First-principles data

Formula & Space group & System & Method & Remark & Electronic density of states near the Fermi level (within about 0.2 eV) [states/eV per atom] \\
\hline
CaPtGa(11$\bar{2}$0) & P$\bar{6}$m2, No. 187 & 4.3 Å thick layer & HISS & doubtful & 0.456 \\